We ran r²SCAN on ScNb6Sn6 (P6/mmm) and found that its CIELAB lightness L* is 75, its CIELAB a* is 2, its b* coordinate in CIELAB colour space is 3 and its chroma in the CIE L*a*b* colour space is 3.
We ran r²SCAN on Na6AgCl8 (Fm-3m) and found that its CIELAB lightness L* is 31, its CIELAB a* is 15, its b* coordinate in CIELAB colour space is 4 and its chroma in the CIE L*a*b* colour space is 16.